## trigonal NiPt₂Zr₃Si₃ in P3m1, no. 156, using the Ti₃Pt₂NiSi₃ cell parameters
HSE results
calculated E_gap: 1.43 eV

## trigonal ZnHg₅S₂Te₄ in P3m1, no. 156, uniaxial strain ε = -1% along [1-100]
PET-OMat-S (machine-learned potential) results
volume per atom: 32.2 Å^3/atom